DFT results

Li2Pb2Te3 [P-3m1]
functional: HSE06
calculated band gap Eg: 1.72 eV

monoclinic LiMn₂O₃(OH)₃ [No. 8]
functional: r²SCAN+rVV10
volume: 8.1 Å3/atom

monoclinic K₂Na(BF₄)₃ [No. 5]
functional: r²SCAN+rVV10
remark: without LO-TO splitting
highest-frequency Γ mode without LO–TO splitting: 1151 cm-1

trigonal Ta₂Si₂CN₄ [No. 164]
functional: r²SCAN+rVV10
formation enthalpy: -1.08 eV atom⁻¹

tetragonal Ba₃Ni₂As₂H₄ [No. 139]
functional: r²SCAN
middle plasma frequency divided by the lowest: 12.3

rhombohedral BaSiF₆ [No. 166]
functional: r²SCAN+rVV10
total magnetic moment per atom: 0.00 μ_B/atom

tetragonal HgBr₂ [No. 122]
functional: HSE06+D3
calculated band gap Eg: 2.63 eV
measured: HgBr2 (Cmc21): band gap = 3.5 eV (end member of Hg(BrxI1-x)2)

tetragonal Li₂Al₃Si [No. 115]
functional: r²SCAN
volume: 18.6 Å3/atom

hexagonal BaAgP [No. 194]
functional: PBEsol
total magnetic moment per atom: 0.00 μ_B/atom

BiH3F6 [R3]
functional: HSE06
static dielectric constant κ: 5.5

triclinic TiWSb₂O₈ [No. 1]
functional: r²SCAN, static, by perturbation theory
static powder d_eff: 12.32 pm/V
static SHG d_max (parallel polarizations): 26.60 pm/V

tetragonal K₂UGeO₆ [No. 84]
functional: r²SCAN+rVV10
mass density: 5.04 g/cc
energy above the convex hull of competing phases: -9 meV/atom
E_coh per atom: 5.50 eV atom⁻¹

triclinic V₄MoO₁₃ [No. 1]
functional: r²SCAN, of the electrons alone, at long wavelengths
index of refraction (n): 2.267
optical birefringence: 0.484

LiZnSi [F-43m]
functional: isotropic Eliashberg theory in PBEsol
superconducting Tc within the isotropic approximation to Eliashberg theory: 1.0 K

tetragonal TlFeSe₂ [No. 119]
functional: r²SCAN
mass density: 6.76 g/cc
energy above the convex hull of competing phases: 56 meV/atom
E_coh per atom: 3.38 eV atom⁻¹

monoclinic K₂CdSnS₄ [No. 7]
functional: r²SCAN, for one domain at 0 K
magnitude of d33 along [001]: 19.7 pC/N